Formula  Case  Functional  Remark  Result
initially bare amorphous HfO2, with O replaced by 2 F at 0.8 per nm²  recoil ejection of Hf from the surface, Hf kicked along the outward surface normal, bonded by 5 Hf-O and 1 Hf-F bonds, 1.08 Å beneath the topmost atom, 1.19 nm² supercell, T = 0 K  r2SCAN molecular dynamics  not checked against measurements; may be off, as the trajectory didn't conserve energy well; it passes close to another atom; a learned potential made the glass  threshold recoil energy (at which the Hf leaves as HfFO2) 19.1 eV
hydroxylated wurtzite ZnO(0001) (5.6 bridging OH/nm²)  surface O atom (bonded to Zn, and to Sn of the adsorbate; 0.6 Å above the adsorbate-free surface's top heavy atom) beside the adsorbed product of the step O-SnCl3* + H2O → O-SnCl2(OH)* + HCl (earlier: SnCl4 binds at O-H and loses Cl as HCl), coverage = 0.92/nm2  r2SCAN on r2SCAN+rVV10 geometries  the slab has an unscreened polarization field; the product may have lower forms  Bader charge of O (ground state) -1.17 e; Bader charge of O (with the core hole, counting its charge) -0.73 e
the reaction N2H4* → 2 NH2* on Ir(211) precovered with 1.6 acac per nm²  1.82 nm² cell, acac: acetylacetonate  optB88-vdW//rev-vdW-DF2  not checked against measurements; the layer rearranges into a higher form than its reference, and a lower one may exist; the layer has a lower arrangement that the search missed; the search may have missed a lower arrangement of the layer  reaction energy (each species adsorbed separately) -2.03 eV
a-Si2N2O surface model with a mixed termination of NH2 at 1.7/nm², OH at 3.4/nm² and NH at 3.4/nm²  band of the Si-N stretch of NH2 bonded to Si (2 modes per cell), cell area 1.2 nm²  r2SCAN+rVV10  such values missed their lab check in r2SCAN+rVV10; one small patch, and a learned potential made the glass  harmonic wavenumber (intensity-weighted mean) 884 cm-1
clean (110)-oriented GaAs surface  surface Ga atom (bonded to 3 As, and to O of the adsorbate; 0.4 Å below the adsorbate-free surface's top heavy atom) beside intact adsorbed RuO4, coverage = 0.74/nm2  r2SCAN ΔSCF on r2SCAN+rVV10 geometries  its lab check passed, but had no case like this; partly dissociated, with a bond stretched by over 18%; a bond of the surface opens  core-level Ga 2p3/2 binding-energy shift (relative to the substrate's own line) -0.40 eV; initial-state part of the Ga 2p3/2 shift (relative to the substrate's own line) -0.66 eV; final-state (screening) part of the Ga 2p3/2 shift (relative to the substrate's own line) 0.26 eV
unpassivated θ-TaN(0001), Ta-terminated  ordered monolayer of the amine C10H6F17N (R-NH2 → RNH2*, R = 1H,1H,2H,2H-perfluorodecyl), 2-molecule cell, 3.84 molecules/nm²  optB88-vdW on rev-vdW-DF2 geometries  this kind of calculation missed its lab check; such changes were mostly too negative; noisy by about 0.05 eV  change in work function on coating -1.02 eV
aqueous species Y(C2O4)2(H2O)4⁻  dodecahedral, singlet, ligand bound by 4 carboxyl O; ligand, in any protonation state: oxalate  B3LYP-D4/C-PCM with no outer waters  -  highest harmonic wavenumber 3838 cm-1
cation-codoped polar orthorhombic HfO2 containing Ca (3.12% of cation sites) and W (3.12% of cation sites)  zero stress, single Hf30CaWO64 SQS, homogeneous polarization switching via Pbcm, O ions crossing the cation planes  LDA  the same calculation in r2SCAN+rVV10 missed its lab check; real films switch at far lower fields  intrinsic coercive field from the path's steepest slope (forward) 19.8 MV/cm; intrinsic coercive field from the path's steepest slope (backward) 21.4 MV/cm